At the DFT (r2SCAN) level, the (1 0 0) surface of AgCuHgSnTe4 in I-4 (remark: on (100), next to Te) shows an E_ads(dissociated H2, adjacent fragments, r2SCAN) of -0.01 eV.
According to r2SCAN+rVV10, the (103) surface of TlAg2GaTe4 in I-4 has a surface energy σ of 0.43 J/m².
According to r2SCAN+rVV10, Sc2O2S in P63/mmc has a hydrogenic donor binding energy of 53.6 meV, a donor Bohr radius of 8.2 Å and a total (electronic + ionic) dielectric constant ε0 for screening of a point charge of 16.1.
According to DFT (r2SCAN), the (11-20) surface of Zr6NiGa2 in P-62m has a surface energy σ of 1.73 J/m².